First-principles data

CrP2 (space group C2/m) by DFT-r2SCAN → CIE L* 74, color coordinate a* 0.00, CIE 1976 b* coordinate -2, CIELAB chroma C* 2